DFT results

crystal; space group; system; functional; work function [eV]
Pa2Os; I4/mcm; (101) surface; r2SCAN+rVV10; 3.52
Ti5N4(310) surface; I4/m; -; DFT (r2SCAN); 2.98
SnPd3Sr3(010) surface; Cmcm; -; r2SCAN+rVV10; 2.29
DyGa3; Pm-3m; (221) surface; DFT (r2SCAN); 3.80
Al3CuHf2(02-21) surface; R-3m; -; r2SCAN+rVV10; 4.16
AlCo6Fe5(101) surface; Immm; -; DFT (r2SCAN); 4.37
Dy6Ni2Ga; Immm; (100) surface, no spin; DFT (r2SCAN); 2.88
SnAuK(101) surface; Pnma; -; DFT (r2SCAN); 2.09
GaFe7(100) surface; I4/mmm; -; DFT (r2SCAN); 4.76
SrNi2As2; I4/mmm; (102) surface, no spin; DFT (r2SCAN); 4.03
Ag4Na3Sb4(114) surface; Immm; -; r2SCAN+rVV10; 4.21
PdAsS(100) surface; P213; -; DFT (r2SCAN); 5.11